Compound & Case & Theory & Remark & Activation barrier (from the adsorbed state) [eV] & Transition-state energy (relative to the separated reactants) [eV] \\
\hline
OH-terminated α-cristobalite SiO$_{2}$(101), 4.9 single SiOH/nm² & reaction O-SiMe3* + Zr(NMe2)4 → O-Zr(NMe2)3* + SiMe3(NMe2) (inhibitor's displacement; following O-H* + SiMe3(NMe2) → O-SiMe3* + HNMe2; the grafted Si is bonded to one O of the surface), 1.63 nm² surface cell & r2SCAN+rVV10 & not checked against measurements; a barrierless path may exist; the saddle may be that of another motion & 1.80 & 0.77 \\